First-principles data

Task: estimate the TASK on r2SCAN geometries result for bulk AlSb (F-43m) in which Te substitutes for 6.25% of the Sb (N_Te = 1.1×10²¹ cm⁻³) (periodic array of neutral dopants, at the undoped r2SCAN+rVV10 lattice, no spin-orbit coupling) (remark: the same calculation in HSE06 missed its lab check; the sampled k-points may miss some valleys).
Answer: m*_e,opt of the undoped host at matched carrier density with jellium compensation 0.420 m_e and unscreened Drude plasma energy with the dopants replaced by jellium at the same free-electron density 1.88 eV